compound, symmetry, method, remark, energy of mixing from Li2RaGeSe4 and Li2RaGeTe4 in the I-42m structure [meV/atom]
orthorhombic Li2RaGeTe2Se2, Fmm2, PBE0-1/3, doubtful: it includes the strain energy of another functional's geometry, 14.90